DFT results

Al3Sc with 1% Ti for Sc by GGA-PBE → APB energy on the cross-slip plane 355 mJ/m², solute-induced lattice strain Δa/a -0.133 %, energy of site exchange 2.76 eV
Al3Sc with 1.55% Ta for Sc by GGA-PBE → APB energy on the cross-slip plane 312 mJ/m², solute-induced lattice strain Δa/a -0.217 %, energy of site exchange 2.62 eV